Within r²SCAN+rVV10//rev-vdW-DF2, Ru(CH2CHCH2)2(cod) adsorbed on Ru(0001) precovered with 7.5 O per nm² (1.59 nm² cell, cod: 1,5-cyclooctadiene) (remark: the same calculation in rev-vdW-DF2 missed its lab check on clean surfaces) is found to have a binding energy to the surface (negative if bound) of -1.90 eV.